Simulation summary

ordered LaRuSi₀.₇₅Ge₀.₂₅ in I4mm, external pressure of 0.5 GPa by r2SCAN+SOC -> theoretical Eg 0.00 eV
LaScIn₂N₄ in C2/m by GGA-PBEsol -> bulk modulus 136 GPa
Ti₅Pt₃ in P4̄m2 by GGA-PBEsol -> frequency of the lowest Γ-point optical mode (negative values denote imaginary frequencies) 99.11 cm⁻¹
YSc₃Al₄Ge₄ in Cm by r2SCAN meta-GGA -> formation energy from the elements -0.66 eV per atom
CaInFeF₆ in P3m1 by HSE06 hybrid DFT (remark: without LO-TO splitting) -> highest-frequency Γ mode without LO–TO splitting 539 cm⁻¹
ordered GaBr₀.₂₅Cl₀.₇₅ in Cm by HSE06+D3(BJ) (remark: doubtful: it relaxed to a cell whose proportions differ from the given one's by over 8%) -> formation energy from the elements -0.80 eV per atom
Sc₃Zn₂Ga in P3̄m1 by HSE06 hybrid DFT -> electronic density of states near the Fermi level (within about 0.2 eV) 0.501 states/eV per atom
ZnP2Te in R3m by rev-vdW-DF2 -> formation energy from the elements 0.05 eV per atom
Pd₄Ag₃Au in R3̄m by RPA@r2SCAN -> mixing energy relative to PdAg and PdAu in the R3̄m structure -5.769 meV/atom
BaAg2SnS4 in I222, -3.6% uniaxial strain along [010] by B1WC -> theoretical Eg 1.32 eV; vs measured: unstrained BaAg2SnS4 (orthorhombic, I222): band gap = 1.77 eV (single crystal)
BaCdB2O5 in C2, on the lattice of BaMgB2O5 by GGA-PBEsol -> static dielectric constant ε0 9.3
Cs₂HgClBr₃ in Immm by DFT-LDA -> bulk modulus 23 GPa
TaHfInC in P3̄m1 by rev-vdW-DF2 -> formation energy from the elements -0.64 eV per atom
Na2H2Cl3F in Pm by r2SCAN+D3(BJ)-ATM -> static dielectric constant ε0 7.0
Si5C in I-4m2, at 2.5 GPa by GGA-PBEsol -> electronic density of states near the Fermi level (within about 0.2 eV) 0.069 states/eV per atom
Sn₆SSe₃Te₂ in Pmm2 by SOGGA -> volume 26.9 Å³/atom
TiCu₃Al₂ in P4/mmm by GGA-PBEsol -> frequency of the lowest Γ-point optical mode (negative values denote imaginary frequencies) 117.7 cm⁻¹
CaRuO₄ in I4₁/a, under biaxial strain of -1% in the (001) plane by r2SCAN0 -> theoretical min. direct gap 3.389 eV, maximum site-projected spin moment 1.190 μB
MgAgInAl in Cm by DFT-LDA -> formation energy from the elements -0.06 eV per atom
Ba3CaSn2Bi2 in Fmmm by HSE06 hybrid DFT -> formation energy from the elements -0.70 eV per atom
CsBiS₂ in R3̄m by vdW-DF2 -> frequency of the lowest Γ-point optical mode (negative values denote imaginary frequencies) 38.76 cm⁻¹
Cs3TlCl4 in I4/mmm by GGA-PBEsol -> volume 38.6 Å³/atom
Sb3AlAs4 in P3m1 by r2SCAN meta-GGA (remark: doubtful: it relaxed to a cell whose proportions differ from the given one's by over 8%) -> volume 33.9 Å³/atom
Ir₃Al₅ in P2/m by r2SCAN+SOC -> volume 15.8 Å³/atom
Mo3Cu2Al in P4/mmm by PET-OMat-S (machine-learned potential) -> frequency of the lowest Γ-point optical mode (negative values denote imaginary frequencies) 82.57 cm⁻¹
ordered Cd₀.₄Hg₀.₄Zn₀.₂S in R3m, under biaxial strain of -0.75% in the (0001) plane by DD-RSH-CAM -> theoretical Eg 1.45 eV
HfCu2Si2 in I4/mmm by HSE06 hybrid DFT -> theoretical Eg 0.00 eV
CsAlC₂S₆ in R3̄ by SevenNet-0 (machine-learned potential) -> Hill-averaged shear modulus GH 8.14 GPa, polycrystalline Young's modulus (Hill) 21.87 GPa, elastic tensor component C11 44.08 GPa, elastic tensor component C12 19.66 GPa, elastic tensor component C13 12.73 GPa, elastic tensor component C33 34.23 GPa
Pb2CdSnSe4 in R-3m by r2SCAN meta-GGA -> formation energy from the elements -0.60 eV per atom
CaLuGaSi in Amm2 by r2SCAN meta-GGA -> electronic density of states near the Fermi level (within about 0.2 eV) 0.611 states/eV per atom, orientationally averaged unscreened plasma frequency 3.144 eV, (ρλ)_avg over directions 18.48 10⁻¹⁶ Ω m²
Ti3Ga5 in Pmmm by r2SCAN meta-GGA (remark: without LO-TO splitting) -> highest-frequency Γ mode without LO–TO splitting 310 cm⁻¹
NbW2CN2 in Cm by DFT-LDA -> formation energy from the elements -1.00 eV per atom